Simulation summary

Calculations on a thin (110)-oriented layer of TiTa2Ru4Al (about 9 Å thick) with DFT-PBEsol yield an E_vac − EF of 4.64 eV.